DFT results

compound & symmetry & case & theory & length of lattice vector a [Å] & unit-cell parameter c [Å] & average of the 6 shortest interatomic distances from the doping site [Å] & relative variation of the volume per atom [%] \\
\hline
trigonal tungsten mononitride & P3m1 & C substituting for N, under +1.2% of biaxial strain in the (0001) plane, 1 in 18 & PBE & 2.906 & 2.874 & 2.194 & -0.087 \\